- Mg3PtAl3Ge2 in P-62m: PET-OMAD-S (machine-learned potential) lowest optical phonon at the zone centre (negative if imaginary) 118.7 cm⁻¹
- Fe2PdNi in I4/mmm: MACE-MPA-0 (machine-learned potential) lowest optical phonon at the zone centre (negative if imaginary) 143.8 cm⁻¹
- Mg6In8Ga in R-3: PET-MAD-S 1.6 (machine-learned potential) lowest optical phonon at the zone centre (negative if imaginary) 35.79 cm⁻¹
- monoclinic Ga3NPSb in #8: MACE-MPA-0 (machine-learned potential) lowest optical phonon at the zone centre (negative if imaginary) 68.27 cm⁻¹
- Ru4RhNi in P3m1: DFT-PBEsol lowest optical phonon at the zone centre (negative if imaginary) 79.06 cm⁻¹
- orthorhombic V5Ru6Si in #65: MACE-MPA-0 (machine-learned potential) lowest optical phonon at the zone centre (negative if imaginary) 81.02 cm⁻¹
- monoclinic SnGeBi2Se5 in #8: DFT-PBEsol lowest optical phonon at the zone centre (negative if imaginary) -50.46 cm⁻¹
- tetragonal NbIr8 in #139: MACE-MPA-0 (machine-learned potential) lowest optical phonon at the zone centre (negative if imaginary) 96.64 cm⁻¹
- Ti2GaGe3 in Amm2: PET-OMAD-S (machine-learned potential) lowest optical phonon at the zone centre (negative if imaginary) 98.15 cm⁻¹
- cubic Mn2IrAl in #216: MACE-MPA-0 (machine-learned potential) lowest optical phonon at the zone centre (negative if imaginary) 152.8 cm⁻¹
- orthorhombic HfIrAl2 in #63: PET-OMat-S (machine-learned potential) lowest optical phonon at the zone centre (negative if imaginary) 90.50 cm⁻¹
- tetragonal MgAc2O4 in #139: DFT-PBEsol lowest optical phonon at the zone centre (negative if imaginary) 61.63 cm⁻¹
- tetragonal MgHfIr2 in #123: DFT-PBEsol lowest optical phonon at the zone centre (negative if imaginary) 125.5 cm⁻¹
- monoclinic Ba2InTe4 in #11: DFT-PBEsol lowest optical phonon at the zone centre (negative if imaginary) 34.91 cm⁻¹
- rhombohedral TaMo6 in #166: EAM (force field) lowest optical phonon at the zone centre (negative if imaginary) 138.7 cm⁻¹
- rhombohedral NiCuSn6 in #148: DFT-PBEsol lowest optical phonon at the zone centre (negative if imaginary) 38.28 cm⁻¹
- GdCu2Ge2 in I4/mmm: PET-OMat-S (machine-learned potential) lowest optical phonon at the zone centre (negative if imaginary) 44.58 cm⁻¹
- monoclinic Ni3Cu4 in #12: MEAM (force field) lowest optical phonon at the zone centre (negative if imaginary) 116.3 cm⁻¹
- tetragonal VIr8 in #139: MACE-MPA-0 (machine-learned potential) lowest optical phonon at the zone centre (negative if imaginary) 96.97 cm⁻¹
- tetragonal MgHfSb in #129: DFT (LDA) lowest optical phonon at the zone centre (negative if imaginary) 94.61 cm⁻¹
- tetragonal Zr4Ag3 in #139: DFT-PBEsol lowest optical phonon at the zone centre (negative if imaginary) 77.49 cm⁻¹
- tetragonal Fe4CoAl in #123: DFT-PBEsol lowest optical phonon at the zone centre (negative if imaginary) 150.8 cm⁻¹
- tetragonal La5PtZn4 in #123: PET-OMat-S (machine-learned potential) lowest optical phonon at the zone centre (negative if imaginary) 25.20 cm⁻¹
- rhombohedral ordered Ba0.5Sr0.5Se0.5Te0.5 in #160: PET-OMAD-S (machine-learned potential) lowest optical phonon at the zone centre (negative if imaginary) 82.09 cm⁻¹